Calculated properties

At the r2SCAN+U level, NaNiF3 [Pnma, #62] shows an abs(C_Q) for Ni of 0.380 MHz and a highest pure quadrupole resonance frequency of nickel of 0.206 MHz. At the r2SCAN meta-GGA level, Li4InSbO6 [C2, #5] shows an abs(C_Q) for Sb of 18.9 MHz and a highest pure quadrupole resonance frequency of antimony of 5.12 MHz.